With r2SCAN on HSE06 geometries, we obtain for the complex formed by a F-for-O substitution and a C-for-O substitution in ferroelectric orthorhombic HfO2 (charge +2, spin 1/2, on the O site with 3 Hf at a mean 2.10 Å and the O site with 3 Hf at a mean 2.10 Å, about C1 symmetry, nucleus: Hf with 6 O at 2.09 to 2.30 Å and 1 C at 2.23 Å, 2.23 Å from the atom with the most spin) (remark: the electron may be partly the host's own; the isotropic part lacks core polarization) an isotropic ¹⁷⁷Hf hyperfine coupling a of 26.5 MHz and an axial ¹⁷⁷Hf hyperfine coupling b (A∥ = a + 2b) of 7.28 MHz.